DFT results

alpha-Al2O3, H-Mg pair (H_{i}–Mg_{Al}), charge +2, spin 1, about C1 symmetry, nucleus: Al with 6 O at 1.83 to 2.00 Å, 3.26 Å from the atom with the most spin by DD-PBE0 on HSE06 geometries (remark: the isotropic part lacks core polarization) → ²⁷Al Fermi contact coupling A_iso -13.1 MHz, ²⁷Al dipolar hyperfine coupling b (A∥ = a_iso + 2b) 0.64 MHz
wurtzite AlN (P63mc), interstitial H next to interstitial N, charge +1, spin 1/2, about C1 symmetry, nucleus: Al with 4 N at 1.85 to 1.87 Å, 1.85 Å from the atom with the most spin by r2SCAN on HSE06 geometries (remark: the isotropic part lacks core polarization) → ²⁷Al Fermi contact coupling A_iso -24.1 MHz, ²⁷Al dipolar hyperfine coupling b (A∥ = a_iso + 2b) 0.40 MHz